Simulation summary

Calculations on wurtzite AlN with C on 4.17% of the anion sites and O on 4.17% of the anion sites (stress-free, Al48C2N44O2 cell) with r2SCAN+rVV10 yield an average Z*_Born(C) for directions perpendicular to c of -2.54 e and a mean Born dynamical charge of C along [0001] or [001] (c axis) of -2.72 e.